Computed values

formula, space group, system, theory, remark, result, experimental value
Mg2NiIrAl, I4mm, -, r²SCAN, -, calculated band-gap energy 0.00 eV, -
RbGaGe4Se10, P-1, -, r2SCAN+rVV10, -, enthalpy of formation -0.50 eV atom⁻¹, -
Li2CoO3, C2/m, -, r2SCANh, -, calculated minimum direct band gap 2.00 eV; calculated density 4.26 g/cm3; energy above the convex hull of competing phases -13 meV/atom, -
HfPd2Pt6(0001), P6_3/mcm, slab: large, r²SCAN, -, meta-GGA (r2SCAN) adsorption energy for *H -0.41 eV; ΔE_ads(OH) at the r²SCAN level 1.07 eV; r2SCAN adsorption energy of H relative to that of OH -1.48 eV, -
K2Sc6S9(2-1-12), P-31m, -, r²SCAN, -, electron work function 3.21 eV, -
Fe2Ni7, P-31m, -, r²SCAN, -, "largest site-resolved magnetic moment 2.99 μB; net magnetization 1.28 T; magnitude of the spin polarization at the Fermi level 65 %; lowest energy among non-FM spin configurations, referenced to FM 34 meV per magnetic atom", -
Li10Mg3Zn7N10(100), P-4m2, -, r²SCAN, -, surface energy per unit area 1.25 J m⁻², -
CrMo7S14, R3, -, r2SCAN+rVV10, -, B0 58 GPa, -
NaRh2Au2In7, Cmm2, -, r²SCAN, -, total magnetic moment per atom 0.00 μB per atom, -
HgCd3Zn2Te2Se4(100), P-4m2, -, r2SCAN+rVV10, -, surface energy per unit area 0.42 J m⁻², -
BaAl4, Cmcm, -, r²SCAN, -, total magnetic moment per atom 0.00 μB per atom, -
CaLu2HfSe6, Cmcm, -, r²SCAN, -, B0 40 GPa, -
Ba2NiNbO6, R-3m, -, r2SCAN+U, the magnetic order is undecided, total magnetic moment per atom 0.10 μB per atom, -
In4Nb7Mo5O24, Cm, (001) surface, r²SCAN, -, surface energy per unit area 0.12 J m⁻², -
Na2Ti5B12, R-3m, -, r2SCAN+rVV10, -, enthalpy of formation -0.85 eV atom⁻¹, -
KCdBrCl2, Pnma, without spin polarization, r2SCAN+rVV10, -, enthalpy of formation -1.66 eV atom⁻¹, -
Pt7Te(001), I4/mmm, slab: large, "BEEF-vdW, on RPBE's structures", -, E_ads(H) from BEEF-vdW 0.82 eV; OOH adsorption energy (BEEF-vdW) 3.98 eV; hydrogen adsorption energy minus OOH adsorption energy calculated with the BEEF-vdW functional -3.16 eV, -
Al2S3 (dialuminum trisulfide), Cc, -, HSE06+D3, -, enthalpy of formation -1.20 eV atom⁻¹, "Al2S3 (P61): formation enthalpy -172.9 kcal/mol (298 K, combustion microbomb calorimetry)"
Sr17Ti14O45, Pmm2, -, r2SCAN+U, -, volume 13.0 Å³/atom, -
Ba3Ca3CuSb2, P-62m, -, r²SCAN, -, modulus of elasticity in shear 18 GPa; E 45 GPa, -
BaPdS, I4/mmm, -, HSE, -, calculated minimum direct band gap 0.86 eV; calculated band gap in the presence of spin-orbit coupling 0.74 eV, -
Ni2MnAl, Fm-3m, -, r²SCAN, -, "largest site-resolved magnetic moment 3.63 μB; net magnetization 1.16 T; magnitude of the spin polarization at the Fermi level 56 %; lowest energy among non-FM spin configurations, referenced to FM 48 meV per magnetic atom", -
Li24MgZn7P4(0001), P3m1, -, r²SCAN, "on the first side of (0001), next to Li and Mg", activation barrier Ea for N2(ads) dissociation calculated with the r2SCAN functional 0.76 eV; transition-state (TS) energy for N2 splitting at the r2SCAN level -0.04 eV, -
SrSnF4, P4/nmm, -, r2SCAN+rVV10, -, calculated density 5.10 g/cm3; energy above the convex hull of competing phases 15 meV/atom; cohesion energy 4.85 eV atom⁻¹, -